cubic SrTiO3 (Pm-3m, no. 221), on the lattice of SrHfO3; DFT-r2SCAN (remark: doubtful); hole mass (harmonic mean over directions): 1.301 m_e
rhombohedral GaP (R-3m, no. 166); r2SCAN+D3(BJ); hole mass (harmonic mean over directions): 0.236 m_e [lab value: GaP (F-43m): hole mass 0.6 m_e (weighted average)]